First-principles data

crystal & space group & functional & result \\
\hline
PoSe$_{2}$ & C2/m & r2SCAN+D4 & calculated band gap 0.78 eV \\
6R-lead(II) iodide & - & vdW-DF-cx & magnetic moment 0.00 μB/atom \\
Li3MoCl6 & R3m & r2SCAN+D4 & volume 22.1 Å³/atom \\
CoNi & P6$_{3}$/mmc & DFT-PBE & formation energy 0.01 eV/atom \\